DFT results

Zn3ZrTi2N6 (Cmc21)
functional: r2SCANh
ε_∞: 8.42
frequency of the lowest Γ-point optical mode: 58 cm-1
frequency of the highest optical mode at the Γ point (LO–TO splitting included): 764 cm-1

SnAl₂ZnAs₄ (I4̄), carriers: electrons
functional: PBEsol, with HSE06's band energies
best-axis electron mobility from a full-matrix-element calculation: 1800 cm²/(V s)
ab-plane electron mobility μ_e for tetragonal, trigonal or hexagonal symmetry: 1800 cm²/(V s)
electron weighted mobility μ_w (mobility × DOS mass^(3/2)): 360 cm²/(V s)
electron transport relaxation time τ_e: 180 fs
thermopower magnitude at an electron density of 10¹⁸ cm⁻³ from the same model: 320 μV/K
conduction-band density-of-states mass from the HSE06 band structure: 0.35 mₑ

Ir₂RbB₂ (I4/mmm)
functional: r2SCAN
volumetric mass density: 8.44 g/cc
E_hull (compound itself excluded from the hull): -61 meV/atom
energy of cohesion: 5.79 eV/atom
density of states at the Fermi level: 0.23 per eV per atom

Ga₇ScP₈ (F4̄3m)
functional: r2SCANh
formation energy: -0.58 eV/atom

SiC₂N₄ (P4̄n2)
functional: rev-vdW-DF2
volumetric mass density: 1.55 g/cc

Ni₇Sr₉O₂₁ (R3̄c)
functional: r2SCAN+U
K_0: 117 GPa

CH₂O₂F₂·HF (P2₁)
functional: r2SCAN+rVV10
net magnetization: 0.00 μB per atom

In₃O₄ (Fd3̄m)
functional: anisotropic Eliashberg theory in PBEsol
critical temperature within the anisotropic Migdal–Eliashberg formalism: 23.6 K

wurtzite CdSe, carriers: holes
functional: a model fitted to full electron-phonon transport (PBEsol, on bands fitted to HSE06's, with spin-orbit coupling)
peak directionally averaged thermoelectric power factor for holes, predicted by a model fit to full matrix elements: 11 μW/(cm K²)

FeAsO₄ (Cmmm)
functional: HSE06, on the structure from r2SCAN+U
ε_∞: 4.83

Ag₅NaSi₃O₉ (P2₁2₁2₁)
functional: r2SCAN
shear modulus G: 13 GPa
modulus of elasticity: 37 GPa

ZnSi₄C₃N₂ (I4̄m2)
functional: r2SCAN
volumetric mass density: 3.91 g/cc
E_hull (compound itself excluded from the hull): 85 meV/atom
energy of cohesion: 5.76 eV/atom

AgPdMg₂GeSb (Pmm2)
functional: r2SCAN+rVV10
net magnetization: 0.00 μB per atom

TiGe₂O₆ (P4₂/mnm)
functional: HSE06
mean atomic volume: 9.6 Å^3/atom

GaInTe₃Se₂ (Cm), temperature: 300, bands: hse06, carriers: electrons, doping: 19
functional: phonons at Γ and the response to a field (r2SCAN)
AMSET input static dielectric constant ε_0: 66.5
effective POP energy: 16 meV

AgAlSi2As4 (I-4), (211) surface
functional: r2SCAN
remark: may be polar
surface formation energy: 0.72 J/m2